DFT results

Task: estimate the DFT-PBEsol result for cubic PbSr3Te4 [Pm-3m, No. 221] (remark: doubtful: the cell and its end members may not have kept one structure).
Answer: enthalpy of mixing ΔH_mix from the Fm-3m end members SrTe and PbTe 13.21 meV atom⁻¹